Computed values

Crystal  Symmetry  System  Method  Calculated energy gap [eV]  measured
Sc3GaN4  Cmmm  -  WC  0.48  -
andalusite (Al2SiO5)  -  +4.5% uniaxial strain along [001], other dimensions held  PBEsol  4.51  unstrained Al2SiO5 (andalusite, Pnnm): band gap 9.2 eV (300 K, normal-incidence specular reflectance)
ZrTiNbN3  Imm2  +1.6% biaxial strain in the (001) plane, other dimensions held  PBEsol  0.00  -
W3CrO12  Pmmm  -  PBE  0.00  -
AgY3S3TeSe  P-6  -  PBEsol  1.61  -
MoSTe  R3m  +3% biaxial strain in the (0001) plane  GW (G0W0 from PBE)  0.47  -
KLiNb2Se4  P-3m1  +2% uniaxial strain along [11-20]  HSE06@PBE  1.00  -
CuGaO2  P63/mmc  on the lattice of CuAlO2  HSE06  2.91  unstrained CuGaO2 (delafossite): optical gap 3.6 eV (direct absorption edge)
ScGa2AlO6  R3  -  PBEsol0  6.65  -
PdBr2  C2/c  +3.6% shear strain between [001] and [010]  GW (G0W0 from LDA)  1.51  -
In4Al4As7Sb  Pm  -  HSE06@PBE  0.91  -
W2MoSe6  -  sheet  PBEsol  1.61  -
CaSbI  Fmmm  -  LDA  0.00  -
paraelectric LiNbO3  R-3c  +3% uniaxial strain along [1-100]  SCAN  2.70  unstrained LiNbO3 (R3c): band gap 4.0 eV (approximate)
ScTaO4  Pnc2  +1.6% uniaxial strain along [001], other dimensions held  HSE06+D3(BJ)  5.24  -
SbNbTe4  P-6m2  -  PBEsol  0.00  -